Computed values

At the r²SCAN+rVV10 level, the ligand transfer F* + HI → I* + HF, which hands I to a top Si atom (originally bonded to 3 O and 1 F) on α-cristobalite SiO₂(101) with 4.9 F atoms per nm² (1.63 nm² cell) shows a length of the new I-Si bond in the product of 2.40 Å.